First-principles data

When AlP (cubic, F-43m) is measured, the thermal conductivity is 92 W/(m K). When AlP (sphalerite, F-43m) is measured, the thermal conductivity is 92 W/(m K) (300 K). When AlP (zincblende, F-43m) is measured, the thermal conductivity is 0.9 W/(cm K), or 90 W/(m K). PET-OMat-S (machine-learned potential) predicts that AlP (P42/mnm) has a lattice thermal conductivity at room temperature, averaged over x, y and z of 40.12 W/m·K, a lattice thermal conductivity perpendicular to the c axis at room temperature of 34.37 W/m·K, a κ_L,c(300 K) of 51.60 W/m·K and an average lattice thermal conductivity of the isotopically pure crystal at room temperature of 40.12 W/m·K.